Calculated properties

We ran DFT (PBE) on SnGeSb2Te2Se3 (Cm) and found that its mean distance from Te to its 4 nearest neighbours is 3.028 Å and its mean distance from Se to its 4 nearest neighbours is 2.926 Å. We ran DFT (PBEsol) on Zn3Mg3Te2Se4 (Cm) and found that its mean distance from Te to its 4 nearest neighbours is 2.701 Å and its mean distance from Se to its 4 nearest neighbours is 2.515 Å. We ran DFT (PBEsol) on Ge2BiSbTe2Se3 (Cm) and found that its mean distance from Te to its 4 nearest neighbours is 2.964 Å and its mean distance from Se to its 4 nearest neighbours is 2.831 Å. We ran DFT (PBEsol) on Sn3TiS4Te3Se (Cm) and found that its mean distance from Te to its 4 nearest neighbours is 2.997 Å and its mean distance from Se to its 4 nearest neighbours is 2.893 Å.